When a-C₉₂H₈ (2.259 g/cc) is calculated with r²SCAN+rVV10 (remark: a learned potential made the glass), the Young's modulus is 276.557 GPa, the mean coordination is 3.119, the mean bond length is 1.440 Å, the formation energy is 0.501 eV/atom and the pressure is 1.779 GPa.
We ran r²SCAN with HSE06's shift on amorphous 39.7Al₂O₃–47.3SiO₂–13B₂O₃ (mol%) (remark: a learned potential made the glass) and found that its calculated Tauc gap is 6.276 eV and its refractive index at 633 nm is 1.580.
When amorphous 44.6Ta₂O₅–46.2TiO₂–9.2Nb₂O₅ (mol%) is calculated with r²SCAN with HSE06's shift (remark: a learned potential made the glass), the calculated Tauc gap is 4.382 eV and the refractive index at 633 nm is 2.200.
When a-La₀.₅Zr₀.₅O₁.₁₆₇N₀.₃₈₉ is calculated with r²SCAN+rVV10 (remark: a learned potential made the glass), the harmonic heat capacity (100 K) is 0.171 J/(g K), the harmonic heat capacity (150 K) is 0.249 J/(g K), the harmonic heat capacity (200 K) is 0.305 J/(g K), the harmonic heat capacity (250 K) is 0.343 J/(g K), the harmonic heat capacity (300 K) is 0.370 J/(g K) and the harmonic heat capacity (400 K) is 0.403 J/(g K).